Calculated properties

formula & space group & functional & ΔE$_f$ [eV per atom] & measured \\
\hline
Re1 S8 V2 W1 & Pmm2, #25 & r2SCAN+D3(BJ) & -0.99 & - \\
rutile IrO$_2$ & - & PBEsol & -0.88 & formation enthalpy -242 kJ/mol \\